| Crystal | Space group | System | Theory | E_surf [J m-2] |
|---|---|---|---|---|
| rhombohedral CsIBr₂ (101̄0) surface | R3̄m | 11.1 Å slab | HSE06 | 0.07 |